Within PBEsol on HSE06 geometries, a Mn–Li defect pair (Mn_Ga–Li_Ga) in GaN (gallium nitride) (charge +1, spin 1/2, about Cs symmetry, nucleus: Ga with 4 N at 1.93 to 2.02 Å, 3.2 Å from the atom with the most spin, mean of 2 alike) (remark: the ground state is unsure; may not be the lowest state of this charge; may be spin-contaminated; the isotropic part lacks core polarization) is found to have a gallium-69 contact hyperfine constant of 57.2 MHz and a dipolar hyperfine coupling T(⁶⁹Ga) (A∥ = A_iso + 2T) of 5.14 MHz.